{"compound": "tetragonal Ba2V2O5", "space_group": "P4/mmm", "method": "HSE06", "density of states within about 0.2 eV of the Fermi level [states/eV per atom]": 0.345}